Computed values

## MgTiAuPt in F-43m, #216
MACE-MPA-0 (machine-learned potential) results
G_Hill: 21.49 GPa
E_VRH: 61.04 GPa
ν (Hill average): 0.420
isotropic aggregate VP: 3.670 km s⁻¹
isotropic aggregate VS: 1.361 km s⁻¹
Debye temperature from elastic wave velocities: 180.3 K

## V3Co2Ir in C2/m, #12
HSE results
E_form: -0.06 eV per atom

## C2NbMo3 in P-3m1, #164
PET-MAD-S 1.6 (machine-learned potential) results
atomic volume: 12.9 A^3/atom

## TiTaSi in P4/nmm, #129
GGA-PBEsol results
E_form: -0.55 eV per atom